DFT results

With r2SCAN+SOC, we obtain for a neutral interstitial C atom (C_i) in Hf6Al2N (No. 225) (36-atom host supercell) a density of states within about 0.4 eV of the Fermi level of 0.647 states/eV per atom. Calculations on VPt8 (No. 139) with r2SCAN+rVV10 yield a density of states within about 0.4 eV of the Fermi level of 0.980 states/eV per atom. With hybrid DFT (HSE06), we obtain for B substituting for C (site 2 of 8) in MoSi7C8 (P3m1) (12.5% B) a density of states within about 0.4 eV of the Fermi level of 0.110 states/eV per atom. Calculations on Nb on the Pt site (Nb_Pt) in Cu3Au-type VPt3 (1 of 24 replaced) with DFT-PBEsol yield a density of states within about 0.4 eV of the Fermi level of 1.058 states/eV per atom, a spin polarisation near the Fermi level of 53.07 % and a largest spin moment on one atom of 1.453 μB. With vdW-DF-cx, we obtain for Pt substituting for Ni in Ti2MnIr2NiAl2 (P-4m2) (1 in 4) a density of states within about 0.4 eV of the Fermi level of 0.434 states/eV per atom. Calculations on a neutral interstitial C atom (C_i) in ZrCr6Ge6 (No. 191) (39-atom host supercell) with OFR2 yield a density of states within about 0.4 eV of the Fermi level of 0.795 states/eV per atom. Calculations on In on the Ti site (In_Ti) (6-fold site) in ε-TiO (1 of 18 replaced) with r2SCAN+SOC yield a density of states within about 0.4 eV of the Fermi level of 0.152 states/eV per atom. With DFT (r2SCAN), we obtain for Sr2Pt4Si3 (No. 5) (remark: doubtful: the cell's symmetry or starting geometry may have kept it from a lower structure) a density of states within about 0.4 eV of the Fermi level of 0.515 states/eV per atom. With r2SCAN-L, we obtain for Li on the Ti site (Li_Ti) in C54-TiSi2 (Li doping level: 25%) a density of states within about 0.4 eV of the Fermi level of 0.379 states/eV per atom. With hybrid DFT (HSE06), we obtain for a neutral Ni-on-Mo antisite in MoNi2Si2 (P4/mbm) (30-atom cell) a density of states within about 0.4 eV of the Fermi level of 0.158 states/eV per atom. With DFT (r2SCAN), we obtain for As on the O site (As_O) in cubic perovskite BaMoO3 (No. 221) (1 of 24 replaced) a density of states within about 0.4 eV of the Fermi level of 0.386 states/eV per atom. Calculations on Ca2Ru3CoB4 (No. 115) with optB88-vdW yield a density of states within about 0.4 eV of the Fermi level of 0.455 states/eV per atom.